DFT results

formula; space group; method; calculated smallest valence-to-conduction band separation at the same k-point [eV]
trimagnesium diantimonide; No. 164; DFT-HSE06; 1.82
CaB2C6; No. 38; DFT-HSE06; 0.94
Ag2CdGeTe2S2; No. 5; DFT-HSE06; 1.05
BaLaCuTe3; Cmcm; DFT-HSE06; 1.65